Calculated properties

At the HSE06+D3(BJ) level, Pt2SeS3 (space group P-3m1, #164) (remark: doubtful: it includes the strain energy of another functional's geometry) shows a ΔH_mix relative to PtSe2 (P-3m1) and PtS2 (P-3m1) of 5.225 meV/atom.